Calculated properties

Task: estimate the PBEsol result for ScZrMo4 (space group F-43m).
Answer: electrical resistivity at 300 K 18.0 μΩ cm

Q: What does r2SCAN give for Ta2Al (space group Fmmm, no. 69)?
A: The electrical resistivity at 300 K is 18.9 μΩ cm.
In experiments on Ta2Al (P42/mnm), the resistivity is 462 μΩ cm.